{"compound": "amorphous AlN", "system": "reaction Al-N + H2 → Al-H + H-N of one molecule with one Al-N bond, at one 1.79 Å bond picked for a low product, with the attacked Al bonded to 4 N, and the leaving N to 3 Al at angles of 107° and 136° to the bond, with the molecule beside it, before it reacts", "method": "r2SCAN+rVV10", "remark": "a learned potential made the glass", "Bader charge of the attacked Al [e]": 2.40, "Bader charge of the leaving N [e]": -2.32, "Bader charge of the molecule's attacking H [e]": -0.14, "Bader charge of the transferred H [e]": 0.02}
{"compound": "Al2O3 in non-crystalline form", "system": "reaction Al-O + H2O → Al-OH + H-O of one molecule with one Al-O bond, before reaction, with the molecule by one 1.72 Å bond chosen for a low TS, which joins the attacked Al (4 O neighbours) and the leaving O (3 Al neighbours, at 127° and 148° to the bond)", "method": "r2SCAN+rVV10", "remark": "a learned potential made the glass; other bonds change too", "Bader charge of the attacked Al [e]": 2.48, "Bader charge of the leaving O [e]": -1.61, "Bader charge of the molecule's O [e]": -1.43, "Bader charge of the transferred H [e]": 0.66}